At the r2SCAN level, cubic AlCuPtRh (No. 216) (pressurized to 9 GPa) shows a calculated energy gap of 0.00 eV.

According to HSE06, Na3As-type sodium antimonide has a calculated energy gap of 1.05 eV. When Na3Sb (P63/mmc) is measured, the band gap is 1.1 eV (hexagonal, Na3As type, n-type).